formula, system, functional, remark, result
amorphous SiO2 with 4.1 OH per nm², "reaction [CHO2]* + HfCl4 → Cl* + [CHO2]HfCl3 at a full inhibitor layer of HCOOH (bound by HCOOH + OH* → CHO2* + H2O; 4.1 per nm²), 1.45 nm² cell, gas at 10 Pa", transition-state theory on optB88-vdW//r2SCAN+rVV10, not checked against measurements; one patch of a glass that a learned potential made; the slab has a lower form; with estimated vibrations, Arrhenius activation energy of desorption of the gaseous product (250 °C) 1.10 eV; log10 of the rate constant of desorption of the gaseous product in s⁻¹ (250 °C) 8.3
a-TiO2 with a surface OH coverage of 4.1 per nm², "reaction O-H* + Hf(OiPr)4 → O-Hf(OiPr)3* + iPrOH (Hf(OiPr)4 = tetraisopropoxohafnium), 1.46 nm² cell, gas at 10 Pa", transition-state theory on rev-vdW-DF2//r2SCAN+rVV10, not checked against measurements; includes a surface proton's move; one patch of a glass that a learned potential made; the path is probably at a poor site, Arrhenius activation energy of desorption of the gaseous product (250 °C) 0.88 eV; log10 of the rate constant of desorption of the gaseous product in s⁻¹ (250 °C) 9.4
a-Al2O3 with a surface OH coverage of 7.2 per nm², "reaction O-H* + ZnEt2 → O-ZnEt* + C2H6 (ZnEt2 = diethylzinc), 1.11 nm² cell, gas at 10 Pa", transition-state theory on HSE06-D3(BJ)//r2SCAN+rVV10, not checked against measurements; one patch of a glass that a learned potential made; the slab has a lower form, Arrhenius activation energy of desorption of the gaseous product (250 °C) 0.21 eV; log10 of the rate constant of desorption of the gaseous product in s⁻¹ (250 °C) 12.9
"amorphous MoO3 slab with a surface OH density of 4.1 per nm², modeling the native oxide on molybdenum", "reaction Ru(tmm)(CO)3 → Ru(tmm)(CO)2* + CO (Ru(tmm)(CO)3 = tricarbonyl(trimethylenemethane)ruthenium) at a full inhibitor layer of acetic acid (bound by AcOH + OH* → C2H3O2* + H2O; 4.1 per nm²), 1.46 nm² cell, gas at 10 Pa", transition-state theory on rev-vdW-DF2//r2SCAN+rVV10, not checked against measurements; a structure isn't fully relaxed; one patch of a glass that a learned potential made; the reference layer relaxed to a lower form; with estimated vibrations, Arrhenius activation energy of desorption of the gaseous product (250 °C) 0.14 eV; log10 of the rate constant of desorption of the gaseous product in s⁻¹ (250 °C) 12.5
a-WO3 with 4.1 OH/nm² (W native oxide model), "reaction O-H* + SiMe2(NMe2)2 → O-SiMe2(NMe2)* + HNMe2 (with further changes of bonds; SiMe2(NMe2)2 = bis(dimethylamino)dimethylsilane), 1.46 nm² cell, gas at 10 Pa", transition-state theory on r2SCAN+rVV10, not checked against measurements; one patch of a glass that a learned potential made; other bonds change too, Arrhenius activation energy of desorption of the gaseous product (250 °C) 0.39 eV; log10 of the prefactor of desorption of the gaseous product in s⁻¹ (250 °C) 16.2; log10 of the rate constant of desorption of the gaseous product in s⁻¹ (250 °C) 12.4
"monoclinic ZrO2(-111), hydroxylated (4.5 bridging OH per nm²)", "reaction O-H* + Hf(MeCp)2Me(OMe) → O-Hf(MeCp)2Me* + MeOH (Hf(MeCp)2Me(OMe) = methoxo(methyl)bis(methylcyclopentadienyl)hafnium), 1.33 nm² cell, gas at 10 Pa", transition-state theory on optB88-vdW//r2SCAN+rVV10, not checked against measurements, Arrhenius activation energy of desorption of the gaseous product (250 °C) 0.69 eV; log10 of the rate constant of desorption of the gaseous product in s⁻¹ (250 °C) 10.5
bare Ru(0001), "reaction CH3O3S* + H2 → MeSO3H + H* at a full inhibitor layer of methanesulfonic acid (bound by MeSO3H → CH3SO3* + ½ H2; 5.7 per nm²), 1.57 nm² cell, gas at 10 Pa", transition-state theory on r2SCAN+rVV10, this method missed its lab check on layers' densities and losses; the reference surface relaxed to a lower form, Arrhenius activation energy of desorption of the gaseous product (250 °C) 1.35 eV; log10 of the prefactor of desorption of the gaseous product in s⁻¹ (250 °C) 18.7; log10 of the rate constant of desorption of the gaseous product in s⁻¹ (250 °C) 5.7
amorphous Si3N4 with 4.3 NH2 and 4.3 NH per nm², "reaction C5H7O2* + H2 → Hacac + H* at a full inhibitor layer of acetylacetone (enol) (bound by Hacac + NH2* → C5H7O2* + NH3; 3.4 per nm²), 1.16 nm² cell, gas at 10 Pa", transition-state theory on r2SCAN+rVV10, this method missed its lab check on layers' densities and losses; its edge-sharing tetrahedra may be unusually reactive; one patch of a glass that a learned potential made; the slab has a lower form, Arrhenius activation energy of desorption of the gaseous product (250 °C) 0.59 eV; log10 of the prefactor of desorption of the gaseous product in s⁻¹ (250 °C) 17.1; log10 of the rate constant of desorption of the gaseous product in s⁻¹ (250 °C) 11.5
amorphous Ta2O5 with 4.7 OH per nm², "reaction O-H* + Ru(EtCp)2 → O-Ru(EtCp)* + EtCpH (Ru(EtCp)2 = bis(ethylcyclopentadienyl)ruthenium) at a full inhibitor layer of aniline (bound by aniline + OH* → C6H6N* + H2O; 3.9 per nm²), less one molecule per cell,, 1.27 nm² cell, gas at 10 Pa", transition-state theory on optB88-vdW//r2SCAN+rVV10, not checked against measurements; one patch of a glass that a learned potential made; the slab has a lower form; with estimated vibrations, Arrhenius activation energy of desorption of the gaseous product (250 °C) 1.83 eV; log10 of the rate constant of desorption of the gaseous product in s⁻¹ (250 °C) 2.1
a-HfO2 with a surface OH coverage of 6.7 per nm², "reaction OH* + pyrrole → NC4H4* + H2O, 1.19 nm² cell, gas at 10 Pa", transition-state theory on HSE06-D3(BJ)//r2SCAN+rVV10, not checked against measurements; one patch of a glass that a learned potential made, Arrhenius activation energy of desorption of the gaseous product (250 °C) 0.86 eV; log10 of the rate constant of desorption of the gaseous product in s⁻¹ (250 °C) 7.9
Cu2O(100) with 5.6×10¹⁴ cm⁻² bridging OH (copper native oxide model), "reaction C2H3O2* + H2O → AcOH + OH* at a full inhibitor layer of acetic acid (bound by AcOH + OH* → C2H3O2* + H2O; 5.6 per nm²), 1.43 nm² cell, gas at 10 Pa", transition-state theory on r2SCAN+rVV10, this method missed its lab check on layers' densities and losses; the reference surface relaxed to a lower form, Arrhenius activation energy of desorption of the gaseous product (250 °C) 0.79 eV; log10 of the prefactor of desorption of the gaseous product in s⁻¹ (250 °C) 17.8; log10 of the rate constant of desorption of the gaseous product in s⁻¹ (250 °C) 10.1
fully OH-covered 4H-SiC(0001) with one OH on each top Si site, "reaction O-H* + MoOCl4 → O-MoOCl3* + HCl, 0.98 nm² cell, gas at 10 Pa", transition-state theory on r2SCAN+rVV10, not checked against measurements; on the hexagonally stacked one of this polytype's two terraces, Arrhenius activation energy of desorption of the gaseous product (250 °C) 0.23 eV; log10 of the prefactor of desorption of the gaseous product in s⁻¹ (250 °C) 14.8; log10 of the rate constant of desorption of the gaseous product in s⁻¹ (250 °C) 12.6
clean Cu(111), "reaction C6H13S* + H2 → HexSH + H* at a full inhibitor layer of hexanethiol (bound by HexSH → C6H13S* + ½ H2; 6.1 per nm²), 1.48 nm² cell, gas at 10 Pa", transition-state theory on rev-vdW-DF2//r2SCAN+rVV10, r2SCAN+rVV10 missed its lab check on layers' densities and losses, Arrhenius activation energy of desorption of the gaseous product (250 °C) 1.07 eV; log10 of the rate constant of desorption of the gaseous product in s⁻¹ (250 °C) 9.2